formula & system & method & remark & result \\
\hline
amorphous MgAl2O4 & one H2 molecule, at one cell's bottleneck, in a ring of 4 Al, 1 Mg and 5 O atoms, centred 1.55 Å from the nearest atom of the undisturbed glass, closest contact H to O 1.89 Å, at the transition state & r2SCAN+rVV10 & a learned potential made the glass & net molecular charge (Bader) -0.04 e; bond distance within the molecule 0.741 Å; max. glass-atom displacement 0.69 Å; deformation energy of the glass 0.73 eV \\
amorphous hydrogenated silicon-rich nitride (SiN:H) with 13 atomic percent hydrogen (simulation cell Si52N56H16) & one NH3 molecule, lowest-energy interstitial site of one cell, centre 2.31 Å from the nearest pristine host atom, shortest contact with the host N···Si 1.99 Å, static configuration & r2SCAN+rVV10 & the glass is a bond-switching model; for the intact gas, which may also react with the glass & net molecular charge (Bader) 0.00 e; maximum bond length in the molecule 1.029 Å; max. glass-atom displacement 0.34 Å; deformation energy of the glass 0.75 eV \\
a-La2Si2O7 & one H2 molecule, lowest-energy interstitial site of one cell, centre 2.55 Å from the nearest pristine host atom, shortest contact with the host H···O 2.25 Å, static configuration & r2SCAN+rVV10 & a learned potential made the glass & net molecular charge (Bader) 0.00 e; bond distance within the molecule 0.750 Å; max. glass-atom displacement 0.11 Å; deformation energy of the glass 0.03 eV \\
a-LaAlO3 & one N2 molecule, at one cell's bottleneck, in a ring of 2 Al, 2 La and 4 O atoms, centred 1.54 Å from the nearest atom of the undisturbed glass, closest contact N to O 2.32 Å, at the transition state & r2SCAN+rVV10 & a learned potential made the glass; bonds of the glass change; a lower path may be missing & net molecular charge (Bader) -0.20 e; bond distance within the molecule 1.124 Å; max. glass-atom displacement 1.07 Å; deformation energy of the glass 1.62 eV \\
a-TiO2 & one triplet O2 molecule, most stable site in a single supercell, center 2.29 Å from the nearest unperturbed host atom, shortest guest–host distance d(O–O) = 2.48 Å, static & r2SCAN+rVV10 & a learned potential made the glass; bonds of the glass change; the search can miss sites where the gas takes an electron or reacts & net molecular charge (Bader) -0.12 e; integrated spin density on the molecule divided by the free-molecule value 0.93; bond distance within the molecule 1.224 Å; max. glass-atom displacement 0.44 Å; deformation energy of the glass 0.42 eV; deformation energy E_def remaining after guest removal 0.07 eV \\
a-ZrSiO4 & one H2 molecule, at one cell's bottleneck, in a ring of 3 Zr, 2 Si and 5 O atoms, centred 1.6 Å from the nearest atom of the undisturbed glass, closest contact H to O 1.98 Å, at the transition state & r2SCAN+rVV10 & a learned potential made the glass; bonds of the glass change & net molecular charge (Bader) -0.02 e; bond distance within the molecule 0.736 Å; max. glass-atom displacement 1.06 Å; deformation energy of the glass 0.26 eV; deformation energy E_def remaining after guest removal 0.05 eV \\
a-Sc2O3 & one N2 molecule, at one cell's bottleneck, in a ring of 5 Sc and 5 O atoms, centred 1.62 Å from the nearest atom of the undisturbed glass, closest contact N to O 2.15 Å, at the transition state & r2SCAN+rVV10 & a learned potential made the glass; bonds of the glass change; for the intact gas, which may also react with the glass; the gas is partly an ion, which semilocal DFT favours; a lower path may be missing & net molecular charge (Bader) -0.33 e; bond distance within the molecule 1.129 Å; max. glass-atom displacement 1.53 Å; deformation energy of the glass 1.99 eV \\
a-SiO2 (normal density, bond-switching model) & one HF molecule, at one cell's bottleneck, in a ring of 8 Si and 8 O atoms, centred 1.98 Å from the nearest atom of the undisturbed glass, closest contact H to O 1.60 Å, at the transition state & r2SCAN+rVV10 & the glass is a bond-switching model & net molecular charge (Bader) -0.05 e; bond distance within the molecule 0.951 Å; max. glass-atom displacement 0.53 Å; deformation energy of the glass 0.33 eV \\